* lanthanum scandium nitride (LaSc3N4) (space group Cmmm), ordering with Imma symmetry, 42% of pairs unlike: PET-OMAD-S (machine-learned potential) formation enthalpy -1.66 eV atom⁻¹
* PtZnGa2 (space group P-3m1): optB88-vdW formation enthalpy -0.33 eV atom⁻¹
* B2Al3As3Sb2 (space group R3m): SCAN (remark: doubtful: it includes the strain energy of another functional's geometry) formation enthalpy -0.01 eV atom⁻¹
* Nb-Ru-Co-Al compound NbRuCoAl (space group P4mm): PBE (remark: doubtful: it includes the strain energy of another functional's geometry) formation enthalpy -0.41 eV atom⁻¹
* gold zinc tin selenide (Au2ZnSnSe4) (space group Ama2): PET-OMAD-S (machine-learned potential) formation enthalpy -0.16 eV atom⁻¹
* ordered In0.5Ga0.5Sb (space group Cm), ordering with Cm symmetry, 54% of pairs unlike: revPBE (remark: doubtful: it includes the strain energy of another functional's geometry) formation enthalpy -0.13 eV atom⁻¹
* Al3Te4 (space group Fd-3m): PBE+D3(BJ) (remark: doubtful: it includes the strain energy of another functional's geometry) formation enthalpy -0.29 eV atom⁻¹
* GaB3N2As2 (space group Pmm2): LDA+SOC (remark: doubtful: it includes the strain energy of another functional's geometry) formation enthalpy 0.08 eV atom⁻¹
* zinc tantalum antimonide (ZnTaSb2) (space group R3m): PET-OMAD-S (machine-learned potential) formation enthalpy 0.58 eV atom⁻¹
* CaMgPI (space group R3m): PBE+D3 (remark: doubtful: it includes the strain energy of another functional's geometry) formation enthalpy -1.30 eV atom⁻¹
* Ag-Au-Sn compound Ag2AuSn (space group P3m1): PBEsol formation enthalpy 0.06 eV atom⁻¹
* ordered Al0.75In0.25N (space group Pm-3m): PET-MAD-S 1.6 (machine-learned potential) formation enthalpy -0.87 eV atom⁻¹
* B2 PdTi (space group Pm-3m): rSCAN (remark: doubtful: it includes the strain energy of another functional's geometry) formation enthalpy -0.46 eV atom⁻¹
* strontium tin titanium oxide (Sr2SnTiO6) (space group Fm-3m): rSCAN formation enthalpy -3.01 eV atom⁻¹
* CsCl-type AuLi (space group Pm-3m): LDA formation enthalpy -0.54 eV atom⁻¹
* WC-type MoP: revTPSS (remark: doubtful: it includes the strain energy of another functional's geometry) formation enthalpy -0.70 eV atom⁻¹
* hafnium molybdenum silicide (HfMoSi) (space group Pnma): r2SCAN (remark: doubtful: it includes the strain energy of another functional's geometry) formation enthalpy -0.74 eV atom⁻¹
* vanadium niobium sulfide (VNbS4) (space group P2/m): PET-OMat-S (machine-learned potential) formation enthalpy -0.81 eV atom⁻¹
* HfNb2MoN4 (space group P2/m): PET-OMat-S (machine-learned potential) formation enthalpy -0.93 eV atom⁻¹
* In6AlAs4Sb3 (space group R3m): PET-OMat-S (machine-learned potential) formation enthalpy -0.17 eV atom⁻¹
* strontium bismuth niobium oxide (Sr2BiNbO6) (space group Pmm2): PBE (remark: doubtful: it includes the strain energy of another functional's geometry) formation enthalpy -2.32 eV atom⁻¹
* ordered SnS0.2Se0.4Te0.4 (space group Imm2): PBEsol formation enthalpy -0.35 eV atom⁻¹
* ordered CuIn0.25Ga0.75O2 (space group C2/m): LDA formation enthalpy -1.50 eV atom⁻¹
* Li2AsTaO6 (space group R3): r2SCAN (remark: doubtful: it includes the strain energy of another functional's geometry) formation enthalpy -2.28 eV atom⁻¹